Calculations on O2 on Pd(111), with oxygen at 1/2 ML with BEEF-vdW (Quantum ESPRESSO, free layers: 2, k points: 12, layers: 4) yield an activation barrier for dissociation of O₂ of 1.86 eV, an O₂ dissociative chemisorption energy of 0.89 eV and a work function of the surface without the incoming O₂ of 6.59 eV.
With BEEF-vdW (Quantum ESPRESSO, free layers: 2, k points: 12, layers: 4), we obtain for O₂ on 1 ML Rh/Ir(111) (clean surface) an activation barrier for dissociation of O₂ of 0.00 eV and an O₂ dissociative chemisorption energy of -3.51 eV.
Calculations on O₂ on (110)-oriented molybdenum with an oxygen adlayer of 1/4 monolayer with BEEF-vdW (Quantum ESPRESSO, free layers: 2, k points: 12, layers: 4) yield an activation barrier for dissociation of O₂ of 0.00 eV, an O₂ dissociative chemisorption energy of -7.32 eV and a work function of the surface without the incoming O₂ of 4.90 eV.